DFT results

According to PBEsol+D3(BJ), Cu2CdSnS2TeSe in P1 (remark: doubtful: it includes the strain energy of another functional's geometry) has a Cu2CdSnS2Se2–Cu2CdSnS2Te2 mixing energy (C2 endmembers as reference) of 5.336 meV per atom.